DFT results

Calculations on O on N's site in a stack of monoclinic HfO2(010) between TiN(001) electrodes with 3.7 more O per nm² (in the electrode's outer plane at interface 1, at a site bonded to 5 Ti, 9.4×10¹³ per cm²) with DFT (r2SCAN) (remark: one site in one model; not checked against measurements) yield a formation energy at the electrode's Fermi level (against O2 molecules and N2 molecules) of -2.37 eV.
With DFT (r2SCAN), we obtain for an O vacancy in a stack of amorphous ZrO2 between TiN(001) electrodes with 5.2 more O per nm² (5.9 Å from the electrode's outer plane at interface 2, in the amorphous ZrO2, at a site bonded to 4 Zr, 8.6×10¹³ per cm²) (remark: one site in one model; includes a wider rearrangement of the stack; a lone defect's would differ; not checked against measurements) a formation energy at the electrode's Fermi level (against O2 molecules) of 3.44 eV, a scavenging energy to move this site's O into the electrode (negative if favourable) (on an inner site of the electrode's N, which is pushed towards the interface or into it) of 3.25 eV, a scavenging energy to move this site's O into the electrode (negative if favourable) (in a vacancy of N that the electrode already has) of -1.30 eV and an energy to move this site's O to the nearer interface (negative if favourable) of 1.81 eV.
With DFT (r2SCAN), we obtain for a V_O defect in the TaC(001)–m-HfO2(001)–TaC(001) sandwich (in monoclinic HfO2, 9.0 Å from the outermost electrode layer at interface 1, site with 3 Hf nearest neighbours, areal density 7.5×10¹³ cm⁻²) (remark: one site in one model; not checked against measurements) a formation energy at the electrode's Fermi level (against O2 molecules) of 6.74 eV, a scavenging energy to move this site's O into the electrode (negative if favourable) (between the electrode's inner atoms) of 7.95 eV, a scavenging energy to move this site's O into the electrode (negative if favourable) (in a vacancy of C that the electrode already has) of 3.91 eV and an energy to move this site's O to the nearer interface (negative if favourable) of 2.74 eV.
With LAK, we obtain for interstitial O in a Ti3AlC(001)/a-HfO2/Ti3AlC(001) stack (d = 1.2 Å from the electrode's outermost plane, interface 1, 7.2×10¹³ cm^-2) (remark: one site in one model; far spins add noise; not checked against measurements) a formation energy at the electrode's Fermi level (against O2 molecules) of -4.71 eV.